DFT results

AuAgPd2In2 [P3m1]; DFT-r2SCAN; enthalpy of formation -0.34 eV per atom
rhombohedral Bi₄S₃ [R3̄m, no. 166]; rev-vdW-DF2; enthalpy of formation -0.32 eV per atom